Computed values

Calculations on W3NbS4Se4 [P-6m2] (-1% isotropic strain within the (0001) plane) with HSE06+D3(BJ) yield an electronic density of states near the Fermi level (within about 0.4 eV) of 0.167 states/eV per atom. Calculations on CrMoW2N4 [P-6] with r2SCAN (remark: doubtful) yield an electronic density of states near the Fermi level (within about 0.4 eV) of 0.436 states/eV per atom, a near-E_F spin polarization of 33.71 %, a maximum spin magnetic moment on a single atom of 1.908 μ_B and an energy relative to the P-6m2 ordering of -31.82 meV per atom. Calculations on Pb3Si4C2Ge5 [R3m] with r2SCAN yield an electronic density of states near the Fermi level (within about 0.4 eV) of 0.178 states/eV per atom. With PBEsol, we obtain for In4GaAlN3As3 [Cm] (at 10 GPa) an electronic density of states near the Fermi level (within about 0.4 eV) of 0.182 states/eV per atom. Calculations on 4Hc-TaSe2 [P63mc] (+0.5% biaxial strain in the (0001) plane) with HLE17 yield an electronic density of states near the Fermi level (within about 0.4 eV) of 0.716 states/eV per atom. With BEEF-vdW, we obtain for Co2ZrGe3 [I4/mmm] an electronic density of states near the Fermi level (within about 0.4 eV) of 0.633 states/eV per atom. With PBEsol, we obtain for GaCr2N [R3m] (nonmagnetic calculation) an electronic density of states near the Fermi level (within about 0.4 eV) of 1.069 states/eV per atom and an E − E(FM start) of 2.66 meV per Cr atom. With vdW-DF-C09, we obtain for Cu4AsN7 [R3] an electronic density of states near the Fermi level (within about 0.4 eV) of 0.285 states/eV per atom. Calculations on PdNiCo6 [Pm] with PBEsol yield an electronic density of states near the Fermi level (within about 0.4 eV) of 0.991 states/eV per atom, a near-E_F spin polarization of -59.25 % and a maximum spin magnetic moment on a single atom of 1.731 μ_B. Calculations on Ni2AgS4 [P2/m] (at 9 GPa) with mTASK yield an electronic density of states near the Fermi level (within about 0.4 eV) of 0.311 states/eV per atom. Calculations on Pd4Pt3Fe4Mn [Pmmm] (in the MnFe4Pt3Ni4 lattice) with HSE06 yield an electronic density of states near the Fermi level (within about 0.4 eV) of 0.326 states/eV per atom, a near-E_F spin polarization of -32.21 % and a maximum spin magnetic moment on a single atom of 4.203 μ_B. Calculations on CuPd2CaSrGe3 [P1] with BLYP yield an electronic density of states near the Fermi level (within about 0.4 eV) of 0.538 states/eV per atom. Calculations on ordered Ta3W0.5Mo0.5 [Pmmm] with r2SCAN yield an electronic density of states near the Fermi level (within about 0.4 eV) of 1.053 states/eV per atom and an energy relative to the I4/mmm ordering of -0.186 meV per atom. With r2SCAN, we obtain for Ni4YB [P6/mmm] (P = 5 GPa) an electronic density of states near the Fermi level (within about 0.4 eV) of 0.534 states/eV per atom. Calculations on CaTa7O9 [P4/mmm] with HSE06 yield an electronic density of states near the Fermi level (within about 0.4 eV) of 0.142 states/eV per atom, a G_VRH of 127.7 GPa, a Young's modulus E in the Hill approximation of 325.6 GPa, a stiffness matrix element C11 of 557.0 GPa, a stiffness matrix element C12 of 112.2 GPa and a stiffness matrix element C13 of 108.4 GPa. With vdW-DF-cx, we obtain for Al4Cr [I4/m] ((110)-layered antiferromagnetic order) an electronic density of states near the Fermi level (within about 0.4 eV) of 0.559 states/eV per atom and a maximum spin magnetic moment on a single atom of 0.002 μ_B.